Crystal	Space group	System	experiment	Functional	Result
ordered W0.5Mo0.5Te2	Pmma	-0.5% strain applied along the [001] axis	-	rVV10	lowest optical phonon frequency at Γ (imaginary shown as negative) 21.74 1/cm
WN2	P6_3/mmc	-	-	GGA-PBEsol	lowest optical phonon frequency at Γ (imaginary shown as negative) 122.6 1/cm
theta-TaN	P-6m2	+3% biaxial strain in the (0001) plane, other dimensions held	-	SevenNet-0 (machine-learned potential)	lowest optical phonon frequency at Γ (imaginary shown as negative) 394.5 1/cm
ordered PbTi0.5Hf0.5O3	P4/mmm	-	-	GGA-PBE	lowest optical phonon frequency at Γ (imaginary shown as negative) -271.6 1/cm
ordered Ba0.5Ca0.5TiO3	Fm-3m	(110) biaxial strain, ε∥ = +3%, ε⊥ = 0	-	PET-OMAD-S (machine-learned potential)	lowest optical phonon frequency at Γ (imaginary shown as negative) -250.6 1/cm
corundum-type In2O3	R-3c	-	In2O3 (Ia-3): electronic permittivity = 4.08 (single crystal); In2O3 (cubic, Tl2O3 type, Ia-3): refractive index = 2.08 (at 589.3 nm)	r²SCAN	lowest optical phonon frequency at Γ (imaginary shown as negative) 127.6 1/cm; relative permittivity εr (electronic contribution, averaged over directions) 4.473; long-wavelength refractive index n∞ averaged over polarisation directions 2.115
beta-tin Si	I41/amd	-	-	GGA-PBEsol	lowest optical phonon frequency at Γ (imaginary shown as negative) 128.5 1/cm
ordered HgS0.6Se0.4	I-4m2	-	-	PET-OMAD-S (machine-learned potential)	lowest optical phonon frequency at Γ (imaginary shown as negative) 11.89 1/cm
ordered Hg0.8Zn0.2S0.4Se0.6	Imm2	-	-	PET-OMat-S+D3(BJ) (machine-learned potential)	lowest optical phonon frequency at Γ (imaginary shown as negative) 12.57 1/cm
Ni2VSb	Fm-3m	-	-	GGA-PBE	lowest optical phonon frequency at Γ (imaginary shown as negative) 102.9 1/cm
LaAlH6	R-3m	-	-	GGA-PBEsol	lowest optical phonon frequency at Γ (imaginary shown as negative) -236.5 1/cm
HfW4C5	P-6m2	-	-	MACE-MPA-0 (machine-learned potential)	lowest optical phonon frequency at Γ (imaginary shown as negative) 69.12 1/cm